hybrid DFT (HSE06) gives a native arsenic interstitial (As_i) in GaAs (total magnetic moment 0 μB for q = +1 and 1 μB for q = 0, metastable configuration at q = 0) (remark: from an extrapolated curve; such values missed their lab check) a lattice relaxation energy in charge state 0, starting from the relaxed structure of charge state +1 of 0.59 eV.
HISS gives a boron interstitial (B_i) in quartz (SiO2) (P3_221) (total magnetic moment 0 μB for q = +1 and 1 μB for q = 0, metastable configuration at q = +1) (remark: one charge is never the lowest (negative U); such values missed their lab check) a lattice relaxation energy in charge state +1, starting from the relaxed structure of charge state 0 of 1.59 eV, a S_HR in charge state +1, from the geometry of charge state 0 of 50, an effective mode energy in charge state +1, one-dimensional +1/0 configuration coordinate of 26 meV, a lattice relaxation energy in charge state 0, starting from the relaxed structure of charge state +1 of 1.75 eV, a S_HR in charge state 0, from the geometry of charge state +1 of 50 and an effective mode energy in charge state 0, one-dimensional +1/0 configuration coordinate of 30 meV.
hybrid DFT (HSE06) gives lanthanum incorporated on the hafnium sublattice (LaHf) in zircon-type HfSiO4 (total magnetization (μB): 1 for q = 0, 0 for q = -1) (remark: such values missed their lab check) a lattice relaxation energy in charge state 0, starting from the relaxed structure of charge state -1 of 0.63 eV, a S_HR in charge state 0, from the geometry of charge state -1 of 16, an effective mode energy in charge state 0, one-dimensional 0/-1 configuration coordinate of 26 meV and an effective mode energy in charge state -1, one-dimensional 0/-1 configuration coordinate of 30 meV.
DFT (r2SCAN) predicts that Ge on Si's site next to S on C's site in 4H-SiC (P63mc) (on the hexagonal site of C and the hexagonal site of Si, net spin 0 μB at charge +2 and 1 μB at charge +1) (remark: the pair isn't bound at some charges; such values missed their lab check) has a lattice relaxation energy in charge state +2, starting from the relaxed structure of charge state +1 of 0.61 eV, a S_HR in charge state +2, from the geometry of charge state +1 of 11, an effective mode energy in charge state +2, one-dimensional +2/+1 configuration coordinate of 52 meV, an effective mode energy in charge state +1, one-dimensional +2/+1 configuration coordinate of 40 meV and an emission FWHM at 0 K for hole capture in charge state +1 of 0.49 eV.
HISS predicts that O on N's site next to interstitial H in wurtzite AlN (P63mc) (net spin 0 μB at charge +2 and 1 μB at charge +1, in a metastable form at charge +2) (remark: one charge is never the lowest (negative U); the pair isn't bound at some charges; such values missed their lab check) has a lattice relaxation energy in charge state +2, starting from the relaxed structure of charge state +1 of 4.13 eV.
DD-r2SCAN predicts that a tantalum interstitial (Ta_i) in α-Al2O3 (R-3c) (total magnetic moment 2 μB for q = -1 and 1 μB for q = -2, metastable configuration at q = -1) (remark: one charge is never the lowest (negative U); such values missed their lab check) has a lattice relaxation energy in charge state -1, starting from the relaxed structure of charge state -2 of 1.26 eV, a S_HR in charge state -1, from the geometry of charge state -2 of 24, an effective mode energy in charge state -1, one-dimensional -1/-2 configuration coordinate of 43 meV, a lattice relaxation energy in charge state -2, starting from the relaxed structure of charge state -1 of 1.23 eV, a S_HR in charge state -2, from the geometry of charge state -1 of 24 and an effective mode energy in charge state -2, one-dimensional -1/-2 configuration coordinate of 41 meV.
hybrid DFT (HSE06) predicts that a vacancy of O in α-quartz GeO2 (P3121) (net spin 0 μB at charge +2 and 1 μB at charge +1) (remark: one charge is never the lowest (negative U); from an extrapolated curve; such values missed their lab check) has a lattice relaxation energy in charge state +1, starting from the relaxed structure of charge state +2 of 4.29 eV.
DD-r2SCAN gives Au on Si's site next to Ga on Si's site in diamond cubic Si (Fd-3m) (net spin 1 μB at charge -1 and 0 μB at charge -2) (remark: such values missed their lab check) a lattice relaxation energy in charge state -1, starting from the relaxed structure of charge state -2 of 0.14 eV, a S_HR in charge state -1, from the geometry of charge state -2 of 8.8, an effective mode energy in charge state -1, one-dimensional -1/-2 configuration coordinate of 15 meV, a lattice relaxation energy in charge state -2, starting from the relaxed structure of charge state -1 of 0.13 eV, a S_HR in charge state -2, from the geometry of charge state -1 of 8.5 and an effective mode energy in charge state -2, one-dimensional -1/-2 configuration coordinate of 15 meV.